As on N's site next to a vacancy of N in wurtzite GaN (P63mc) (charge 0, spin 1/2, about Cs symmetry, nucleus: Ga with 3 N at 1.95 to 1.97 Å and 1 Ga at 2.61 Å, 3.21 Å from the atom with the most spin) was studied in HSE06 (remark: the isotropic part lacks core polarization), where its principal ⁶⁹Ga hyperfine value (smallest in size) equals 435 MHz, its principal ⁶⁹Ga hyperfine value (middle in size) equals 438 MHz and its principal ⁶⁹Ga hyperfine value (largest in size) equals 516 MHz.